{"compound": "orthorhombic As3 Ga6 P2 Sb1", "space_group": "Pmm2, #25", "system": "neutral native P interstitial (P_{i}), simulation box of 24 atoms", "method": "r2SCAN", "remark": "doubtful: a label or description may not fit the structure that was computed", "maximum displacement of a host atom from its unrelaxed position [Å]": 1.624}